Computed values

PBE+D3(BJ) gives a freestanding sheet of TaSnSe₄ [C2/m, No. 12] (N = 2 layers) a work function Φ of 5.3 eV.

DFT (PBE) gives the (010) face of Ti₃CN₂ [C2/c, No. 15] (4.5 Å thick film) a work function Φ of 3.5 eV.

DFT (PBE) predicts that the (100) surface of CaSn [Cmcm] (7.2 Å film) has a work function Φ of 3.4 eV.

DFT-LDA gives the (010) face of IrPtSi₂ [Pmc2₁, No. 26] (18.2 Å thick film) a work function Φ of 4.8 eV.